{"compound": "Pb2SO4F2(0 0 1) surface", "space_group": "C2/c, #15", "system": "film 16.4 angstroms in thickness", "method": "DFT (r2SCAN)", "computed band gap [eV]": 4.28}
{"compound": "ordered Cs0.25Rb0.75Au", "space_group": "R-3m, #166", "method": "PET-OMat-S (machine-learned potential)", "remark": "without LO-TO splitting", "top optical phonon [cm-1]": 70}
{"compound": "ordered In0.625Ga0.375Se", "space_group": "P3m1, #156", "system": "zinc replacing indium (Zn_In) (site 5 of 5), 1 in every 15 substituted", "method": "SOGGA11", "computed widest gap near the Fermi level [eV]": 0.631, "computed gap between filled and empty levels [eV]": 0.000}
{"compound": "NpS2(0 0 1) surface", "space_group": "P4/nmm, #129", "system": "film 22.4 angstroms in thickness", "method": "PBEsol+SOC", "surface energy [J/m2]": 0.61}
{"compound": "Ge5C", "space_group": "P-3m1, #164", "system": "neutral interstitial carbon (C_i), periodic cell with 36 atoms", "method": "DFT (LDA)", "computed gap between filled and empty levels [eV]": 0.000}
{"compound": "IrLu5LaTe2", "space_group": "Amm2, #38", "method": "DFT (PBEsol)", "transverse speed of sound in a polycrystal [km/s]": 1.822, "elastic Debye temperature [K]": 206.1}
{"compound": "HSbS2", "space_group": "P-1, #2", "system": "neutral antimony vacancy (V_Sb), periodic cell with 32 atoms", "method": "DFT (r2SCAN)", "net spin moment of the cell [μB]": 1, "largest spin moment on one atom [μB]": 0.178}
{"compound": "CaC12", "space_group": "P6/mmm, #191", "system": "two-dimensional crystal, 2L", "method": "HSE12s", "computed band gap [eV]": 0.00, "expt.": "bulk CaC12 (simple cubic): band gap = 0 eV (a metal, no gap)"}